First-principles data

According to r2SCAN+rVV10 with HSE06 band edges, orthorhombic LaAsTe(101) on a hexagonal SrCuAs(10-10) substrate has a VBM of LaAsTe relative to SrCuAs of -0.42 eV and a CBM of LaAsTe relative to SrCuAs of -0.48 eV.
According to r2SCAN+rVV10 with HSE06 band edges, P-4m2 AlInAs2(100) [zincblende (110)] on R-3m CsICl2(12-32) has a VBM of AlInAs2 relative to CsICl2 of 1.29 eV and a CBM of AlInAs2 relative to CsICl2 of -0.52 eV.
According to r2SCAN+rVV10 with HSE06 band edges, cubic boron arsenide (110) on a trigonal hafnium diselenide (0001) substrate has a VBM of BAs relative to HfSe2 of 0.56 eV and a CBM of BAs relative to HfSe2 of 1.31 eV.
According to r2SCAN+rVV10 with HSE06 band edges, monoclinic InGa3N4(010) [wurtzite (11-20)] on a monoclinic hafnium triselenide (10-1) substrate has a VBM of InGa3N4 relative to HfSe3 of -1.23 eV and a CBM of InGa3N4 relative to HfSe3 of 0.13 eV.
According to r2SCAN+rVV10 with HSE06 band edges, orthorhombic germanium monosulfide (100) on a zinc-blende aluminum antimonide (110) substrate has a VBM of GeS relative to AlSb of -0.83 eV and a CBM of GeS relative to AlSb of -0.69 eV.
At the r2SCAN+rVV10 with HSE06 band edges level, monazite neodymium phosphate (001) on an orthorhombic silver thiophosphate (100) substrate (remark: 4f levels left out) shows a VBM of NdPO4 relative to Ag3PS4 of -2.26 eV and a CBM of NdPO4 relative to Ag3PS4 of 2.96 eV.
At the r2SCAN+rVV10 with dielectric-dependent hybrid r2SCAN band edges level, tetragonal cadmium tin phosphide (100) on a cubic copper(I) iodide (100) substrate, coincidence cell 2 (remark: not checked against measurements) shows a VBM of CdSnP2 relative to CuI of 0.41 eV and a CBM of CdSnP2 relative to CuI of -1.24 eV.
According to r2SCAN+rVV10 with HSE06 band edges, orthorhombic calcium orthostannate (010) on a rhombohedral molybdenum disulfide (0001) substrate has a VBM of Ca2SnO4 relative to MoS2 of -0.85 eV and a CBM of Ca2SnO4 relative to MoS2 of 2.22 eV.
At the r2SCAN+rVV10 with HSE06 band edges level, rhombohedral lanthanum aluminate (10-14) on a monoclinic gallium(III) selenide (010) substrate shows a VBM of LaAlO3 relative to Ga2Se3 of -2.39 eV and a CBM of LaAlO3 relative to Ga2Se3 of 0.79 eV.
According to r2SCAN+rVV10 with HSE06 band edges, tetragonal Ca4As2O(001) on a zircon-type hafnium silicate (110) substrate has a VBM of Ca4As2O relative to HfSiO4 of 5.38 eV and a CBM of Ca4As2O relative to HfSiO4 of -0.05 eV.
At the r2SCAN+rVV10 with HSE06 band edges level, I-42d MgGeP2(001) on Pnma CaZrO3(010) shows a VBM of MgGeP2 relative to CaZrO3 of 3.48 eV and a CBM of MgGeP2 relative to CaZrO3 of -0.07 eV.
At the r2SCAN+rVV10 with HSE06 band edges level, tetragonal AgYTe2(101) on a cubic lead sulfide (111) substrate shows a VBM of AgYTe2 relative to PbS of -0.85 eV.
At the r2SCAN+rVV10 with HSE06 band edges level, cubic cadmium telluride (110) on a cubic gallium nitride (110) substrate shows a VBM of CdTe relative to GaN of 1.03 eV and a CBM of CdTe relative to GaN of -0.68 eV.
At the r2SCAN+rVV10 with HSE06 band edges level, tetragonal RuIn3(101) on a cubic zinc selenide (110) substrate shows a VBM of RuIn3 relative to ZnSe of 0.69 eV and a CBM of RuIn3 relative to ZnSe of -1.10 eV.
According to r2SCAN+rVV10 with HSE06 band edges, cubic SiC2N4(100) on a cubic strontium sulfide (100) substrate has a VBM of SiC2N4 relative to SrS of -1.24 eV and a CBM of SiC2N4 relative to SrS of 0.90 eV.
At the r2SCAN+rVV10 with HSE06 band edges level, rhombohedral Sr3P2O8(0001) on a tetragonal InGaSb2(100) [zincblende (110)] substrate shows a VBM of Sr3P2O8 relative to InGaSb2 of -0.99 eV and a CBM of Sr3P2O8 relative to InGaSb2 of 6.43 eV.
According to HSE06 hybrid DFT, chalcopyrite magnesium germanium arsenide (110) on a tetragonal copper indium diselenide (110) substrate (remark: not checked against measurements) has a VBM of MgGeAs2 relative to CuInSe2 of 0.00 eV and a CBM of MgGeAs2 relative to CuInSe2 of 0.79 eV.
At the r2SCAN+rVV10 with HSE06 band edges level, half-Heusler niobium iron antimonide (110) on a tetragonal lanthanum oxyfluoride (100) substrate shows a VBM of NbFeSb relative to LaOF of 3.35 eV and a CBM of NbFeSb relative to LaOF of -1.79 eV.
At the r2SCAN+rVV10 with HSE06 band edges level, cubic gallium arsenide (100) on an orthorhombic strontium bismuth tantalate (100) substrate shows a VBM of GaAs relative to SrBi2Ta2O9 of 2.93 eV and a CBM of GaAs relative to SrBi2Ta2O9 of 0.50 eV.
At the r2SCAN+rVV10 with HSE06 band edges level, palmierite-type strontium orthovanadate (01-12) on a tetragonal zirconia(001) substrate shows a VBM of Sr3V2O8 relative to ZrO2 of 0.06 eV and a CBM of Sr3V2O8 relative to ZrO2 of -0.40 eV.
According to r2SCAN+rVV10 with HSE06 band edges, tetragonal Ba4Sb2O(001) on a tetragonal AlInP2(100) [zincblende (110)] substrate has a VBM of Ba4Sb2O relative to AlInP2 of 0.87 eV and a CBM of Ba4Sb2O relative to AlInP2 of -0.36 eV.
At the r2SCAN+rVV10 with HSE06 band edges level, hexagonal cadmium selenide (10-10) on a cubic magnesium selenide (100) substrate shows a VBM of CdSe relative to MgSe of 0.02 eV and a CBM of CdSe relative to MgSe of -1.06 eV.
According to r2SCAN+rVV10 with HSE06 band edges, Pmn21 Cu2MgSiS4(010) on C2/c BiVO4(110) has a VBM of Cu2MgSiS4 relative to BiVO4 of 1.20 eV and a CBM of Cu2MgSiS4 relative to BiVO4 of 1.17 eV.
According to r2SCAN+rVV10 with HSE06 band edges, hexagonal tungsten diselenide (0001) on a trigonal GST(0001) substrate has a VBM of WSe2 relative to Ge2Sb2Te5 of -0.30 eV and a CBM of WSe2 relative to Ge2Sb2Te5 of 0.78 eV.